Co₂InSb (P2₁, monoclinic)
functional: DFT (PBE)
net moment: 0.4 μB/atom

NbVSe2Te2 (P-6m2), at 3 GPa
functional: PW91
net moment: 0.1 μB/atom

alpha-manganese(II) sulfide, at 3 GPa
functional: DFT (PBE)
remark: not the ground state
net moment: 2.2 μB/atom

PdRuCo₈ (P2/m, monoclinic), ε_biax = -2% in the (010) plane
functional: rev-vdW-DF2
net moment: 1.2 μB/atom

Sr₂LaRuO₆ (R3̄, rhombohedral)
functional: LDA (VWN)
net moment: 0.3 μB/atom

LiCu₂CoF₇ (C2/c, monoclinic)
functional: DFT (r2SCAN)
net moment: 0.5 μB/atom

MnFe₂Pd₄Ni₅ (Pmm2, orthorhombic), ε_biax = -1% in the (001) plane
functional: DFT-LDA
net moment: 1.2 μB/atom

BaCoF4 (Cmc21), -0.5% biaxial strain in the (001) plane
functional: DFT (r2SCAN)
net moment: 0.5 μB/atom